DFT results

## dissociation HfI* → Hf* + I* on Hf/N-terminated HfN(100)
r²SCAN+rVV10//rev-vdW-DF2 results
remark: this method puts whole depositions too far uphill
energy of reaction with all species adsorbed separately: 0.48 eV

## cubic BAs in F-43m, H_i center, charge 0, C3v symmetry, local vibrational mode: the highest of 4, mainly a stretch of B-H
PBEsol at r²SCAN's lattice results
remark: rough, as the stretch pulls hard on its neighbours
vibrational wavenumber in the harmonic approximation using a cell with 64 sites and a single k point: 2333 1/cm

## amorphous In-Ga-Zn oxide (In:Ga:Zn = 3:2:1), O atom (bonded to 4 In; 3.01 Å from the defect) at interstitial H (charge +1; as a hydroxyl; nearest metals In at 2.3 Å, In at 2.5 Å, In at 2.6 Å, Zn at 2.7 Å and In at 2.8 Å)
DFT-r2SCAN results
remark: such values missed their lab check; a learned potential made the glass
¹⁷O quadrupole coupling C_Q (eQV_zz/h): -1.52 MHz
asymmetry η_Q of the quadrupole coupling tensor: 0.16

## baddeleyite (ZrO2), Al_Zr–V_O center, charge 0, spin 1/2, on the O site with 3 Zr at a mean 2.09 Å, about C1 symmetry, nucleus: Zr with 7 O at 2.07 to 2.29 Å, 3.4 Å from the atom with the most spin
PBEsol on HSE06 geometries results
remark: hardly checked against measurements for such a metal; much of the isotropic part may be the PAW potential's error; the isotropic part is numerically unsure by about 3 MHz; the orbital term is left out, and may be large; the isotropic part lacks core polarization
⁹¹Zr Fermi contact term A_iso: -10.2 MHz

## amorphous InGaZnO4 of low density (4.75 g/cm³), O atom (neighbours Ga at 1.83 Å (which has 3 O), In at 2.03 Å (5 O), Zn at 2.10 Å (4 O); 3.14 Å from the defect) at an O vacancy (charge 0; the missing O was bonded to 1 In, 1 Ga and 1 Zn; nearest metals In at 1.6 Å, Ga at 1.7 Å, Zn at 1.8 Å, In at 3.7 Å and Zn at 4.0 Å), 1 eV broadening, energy scale calibrated to ZnO's measured peak
r²SCAN with half a core hole results
remark: such values missed their lab check; a learned potential made the glass
O K-edge XANES onset energy at σ = 0.25 Mb: 530.48 eV
center of mass of the O K-edge XAS spectrum between 528 and 548 eV: 538.61 eV
E_peak (O K-edge XAS, peak 1 of 3): 531.3 eV
hν at the 2nd of 3 O K-edge absorption maxima: 536.8 eV
energy of the 3rd of 3 peaks in the O K-edge XAS spectrum: 539.2 eV

## Cl substituting for Rh at the Σ3 (112)[1-10] symmetric tilt grain boundary in CsCl-type RhAl, substituting on the most open Rh site, one solute atom per 0.87 nm²
DFT-r2SCAN results
remark: not checked against measurements
E_seg relative to a substitutional site in bulk RhAl (negative if bound): -0.34 eV

## layered hexagonal GaN co-doped with 16.7 cat% Sr and 16.7 cat% Sn, held flat, fully relaxed Ga32Sr8Sn8N48 supercell, one special quasi-random structure
DFT-r2SCAN results
remark: not checked against measurements
a: 3.504 Å
lattice parameter c: 5.010 Å

## wurtzite GaN in P6_3mc, P_N–H_i center, spin magnetic moments of 1 and 0 μB in charge states 0 and -1, respectively, metastable in charge state -1
DFT-HSE06 results
remark: one charge is never the lowest (negative U); such values missed their lab check
Franck–Condon relaxation energy in charge state 0 after a vertical transition from charge state -1: 1.02 eV
HR factor, q = 0, starting at the q = -1 geometry: 23
accepting-mode phonon energy ħΩ for charge state 0, along the 0/-1 configuration coordinate: 41 meV
Franck–Condon relaxation energy in charge state -1 after a vertical transition from charge state 0: 1.34 eV
HR factor, q = -1, starting at the q = 0 geometry: 25
accepting-mode phonon energy ħΩ for charge state -1, along the 0/-1 configuration coordinate: 51 meV

## amorphous-phase HfOF2, reaction Hf(NH3)* + NH3(g) → Hf(NH3)2* at a top Hf atom (originally bonded to 6 F), 1.39 nm² slab cell
r²SCAN+rVV10 results
remark: not checked against measurements; a state may be metastable; one site of one small amorphous model
energy of reaction for ligand uptake: -1.49 eV

## baddeleyite-type HfO2, Ba_Hf–W_Hf center, charge -1, spin 1/2, about C1 symmetry, nucleus: W with 6 O at 1.76 to 2.11 Å, part of the defect and with the most spin
DD-PBE0 on HSE06 geometries results
net spin within the atom's Voronoi cell: 0.760 electrons

## bare W(110), N atom (in C8H24N4Ta; bonded to 2 C and Ta, and to W of the surface; one of 3 alike) of the adsorbed product of the step Ta(NMe2)5 → Ta(NMe2)4* + NMe2*, coverage 0.88 per nm²
r²SCAN ΔSCF on r²SCAN+rVV10 geometries results
remark: its lab check passed, but had no case like this; the product may have lower forms
BE(N 1s) relative to the Fermi edge with single-line experimental calibration: 399.20 eV

## α-quartz SiO2, S_O–Sn_Si center, spin magnetic moments of 0 and 1 μB in charge states +2 and +1, respectively, metastable in charge state +2
DD-r²SCAN results
remark: it has rearranged away from the named sites; one charge is never the lowest (negative U)
charge-state transition level (2+/+) referenced to the VBM: 1.85 eV
charge-state transition level (2+/+) under the CBM: 8.73 eV

## amorphous phase of TiSi2O6, one NO molecule, most favorable site in one cell, center to nearest glass atom 2.49 Å before insertion, shortest contact after insertion 2.73 Å for N–Ti
r²SCAN on r²SCAN+rVV10 geometries results
remark: not checked against measurements; a learned potential made the glass; bonds of the glass change; the search can miss sites where the gas takes an electron or reacts; counted from a lower form of the glass
solution energy (relative to the free gas, negative if bound): -0.12 eV

## Ru(10-10) at a terrace loading of 6.5 Cl/nm², etch step *RuO2Cl + *Cl → RuO2Cl2(g) (the Ru is an adatom, and takes Cl from the terrace), 0.92 nm² slab cell
r²SCAN+rVV10 results
remark: not checked against measurements; r2SCAN+rVV10's magnetism here may be an artefact
energy change of reaction through to fully separated products: 6.17 eV
ΔE_r to the lowest-energy adsorbed product found: 0.07 eV
product desorption energy from the most stable adsorption geometry found: 6.10 eV

## hydroxylated β-Ga2O3(010) slab with a terminal OH density of 5.8 nm⁻² and a bridging OH density of 5.8 nm⁻², etch step *Ga + *OH + HF(g) + H2O(g) → *Ga-F + H2O(g) + H2O(g) (HF turning OH into H2O, with H2O as the proton's relay), A_cell = 1.37 nm²
r²SCAN+rVV10 results
remark: not checked against measurements; a barrierless path may exist; a better way to the gas may need less; a higher saddle may lie on the way; the saddle covers only a later part of the step
overall energy barrier (largest increase from any state to a subsequent one, including desorption): 2.11 eV

## amorphous In-Ga-Zn oxide (In:Ga:Zn = 10:1:1), O atom (bonded to 4 In; 2.85 Å from the defect) at interstitial H (charge -1; as H on metal; nearest metals In at 1.8 Å, In at 2.6 Å, In at 2.9 Å, In at 3.0 Å and In at 3.1 Å)
LAK on r²SCAN geometries results
remark: such values missed their lab check; a learned potential made the glass; the structure isn't a minimum in HSE06; usually not the lowest form at this charge
¹⁷O quadrupole coupling C_Q (eQV_zz/h): 3.17 MHz

## diamond (C), C_i–C_i center, charge -1, C1 symmetry, atom: the defect's C with the shorter distance to its nearest C, with 3 C as neighbours
DFT-r2SCAN results
highest single-atom vibrational wavenumber with all other atoms frozen: 1567 1/cm
ν̃_E (intermediate-stiffness axis, all other atoms fixed): 1372 1/cm
Einstein-oscillator wavenumber ν̃_E for one atom vibrating along its axis of smallest force constant in an otherwise rigid lattice: 635 1/cm

## wurtzite AlN in P63mc, Sc on Al's site next to a vacancy of Al, net spin 2 μB at charge +1 and 3 μB at charge 0, in a metastable form at charge 0
DD-r²SCAN results
remark: the spin is unsure; may be a broken-symmetry spin state; the pair isn't bound at some charges; the carrier changes its orbital on the way; such barriers missed their lab check, and real ones can be far lower
classical activation energy for hole capture at charge 0, from the CC diagram: 0.30 eV
activation barrier for capture of a hole at charge 0, Marcus model: 0.39 eV

## near-interfacial V_O defect containing 2 added H atoms, a-HfO2 on a-InGa3Zn2O8, distance from interface 1 into the amorphous InGa3Zn2O8: 0.7 Å
DFT-r2SCAN results
remark: one site in one model; a metastable level in HSE06; the glass itself may hold the carrier; the passivant doesn't stay bonded at the defect; the same calculation in HSE06 missed its lab check
E(+3/+2) − E_V, with E_V of amorphous InGa3Zn2O8: 0.62 eV

## amorphous Ga-Zn-O with Ga:Zn = 1:1, O atom (bonded to 1 Ga and 2 Zn; 3.72 Å from the defect) at interstitial H (charge +1; as a hydroxyl; nearest metals Zn at 2.3 Å, Ga at 2.3 Å, Zn at 2.4 Å, Ga at 2.6 Å and Ga at 2.6 Å)
DFT-r2SCAN results
remark: not checked against measurements; a learned potential made the glass; without the cell's charged background, about 0.2 eV higher per unit of positive charge; with the core hole its sign may differ
initial-state O 1s core-level binding energy shift relative to the O average in the defect-free film: -0.22 eV
initial-state oxygen 1s core-electron binding energy minus that of the same atom without the defect: 0.25 eV

## one Ag atom on free-standing pristine monolayer WSe2 in the 1H phase, under 4% biaxial tension, relaxed adsorption geometry
r²SCAN+rVV10 results
remark: this method missed its lab check
perpendicular distance from the mid-plane of the sheet: 3.69 Å

## ZB GaAs, S_As–Si_As center, charge 0, atom: Ga with 1 Si at 2.37 Å, 2 As at 2.46 Å and 1 S at 2.54 Å, 2.4 Å from the defect
PBEsol ΔSCF on r²SCAN geometries results
remark: such values missed their lab check, which had only other elements; one k-point can split like atoms by about 0.3 eV
Ga 2p XPS chemical shift relative to the defect-free host: 0.01 eV

## [Mg(C10H12N2O8)(H2O)]2- in aqueous media, distorted octahedral, singlet, ligand bound by 2 amine N and 3 carboxyl O; ligand, in any protonation state: ethylenediaminetetraacetate
B3LYP-D4/C-PCM with no outer waters results
O–H bond length for the most positively charged H: 0.969 Å
ZPVE: 689.6 kJ mol⁻¹
magnesium coordination number (CN): 6

## zinc blende polymorph of AlN with an anion-site P fraction of 8.33%, supercell of Al48P4N44, σ_ij = 0 for all components
r²SCAN+rVV10 results
remark: not checked against measurements
a: 4.451 Å